Task: estimate the PBEsol on r²SCAN+rVV10 geometries result for perovskite-type CaTiO3 co-doped on the Ti sublattice with 1 Y and 1 Nb per 8 formula units (most favorable arrangement found, cell and ions relaxed, space group P1, referred to pseudo-cubic axes a ≤ b ≤ c) (remark: not checked against measurements).
Answer: mean Born effective charge of Ca along a 2.45 e, mean Born effective charge of Ca along b 2.44 e, mean Born effective charge of Ca along c 2.45 e, mean Born effective charge of Ti along a 6.34 e, mean Born effective charge of Ti along b 6.27 e and mean Born effective charge of Ti along c 6.12 e